{"compound": "Au4AlP10", "space_group": "R3m", "system": "neutral point defect Vac_Au (4-fold site), 30-atom supercell", "method": "DFT-r2SCAN", "mean outward shift of the defect site's first shell of neighbours [Å]": -0.147, "largest shift of a host atom [Å]": 0.163}
{"compound": "Pd15AuIn4", "space_group": "P4/mmm", "system": "neutral Au-on-In antisite (site 2 of 2), 40-atom cell", "method": "DFT-r2SCAN", "mean outward shift of the defect site's first shell of neighbours [Å]": -0.002, "largest shift of a host atom [Å]": 0.017}
{"compound": "Sn3Ge2Si3", "space_group": "P3m1", "system": "neutral point defect Vac_Si (site 3 of 3), 32-atom supercell", "method": "DFT-r2SCAN", "mean outward shift of the defect site's first shell of neighbours [Å]": -0.501, "largest shift of a host atom [Å]": 1.973}
{"compound": "VTiTaO6", "space_group": "P42nm", "system": "neutral V-on-Ti antisite, 36-atom cell", "method": "DFT-r2SCAN", "mean outward shift of the defect site's first shell of neighbours [Å]": 0.012, "largest shift of a host atom [Å]": 0.041}
{"compound": "FePtNi2", "space_group": "I4/mmm", "system": "neutral point defect Ni_Fe (site 2 of 2), 48-atom supercell", "method": "DFT-r2SCAN", "mean outward shift of the defect site's first shell of neighbours [Å]": 0.002, "largest shift of a host atom [Å]": 0.016}
{"compound": "Ni8Al", "space_group": "I4/mmm", "system": "neutral point defect Vac_Ni (next to 2 Al and 10 Ni), 27-atom supercell", "method": "DFT-r2SCAN", "mean outward shift of the defect site's first shell of neighbours [Å]": -0.021, "largest shift of a host atom [Å]": 0.067}
{"compound": "Ca2Pt3InGa4", "space_group": "P-4m2", "system": "neutral point defect Vac_Ga (site 3 of 3), 30-atom supercell", "method": "DFT-r2SCAN", "mean outward shift of the defect site's first shell of neighbours [Å]": -0.306, "largest shift of a host atom [Å]": 1.801}
{"compound": "Cs4CdNi3F12", "space_group": "R-3m", "system": "neutral point defect Vac_Cs (site 2 of 2), 40-atom supercell", "method": "DFT-r2SCAN", "mean outward shift of the defect site's first shell of neighbours [Å]": 0.019, "largest shift of a host atom [Å]": 0.192}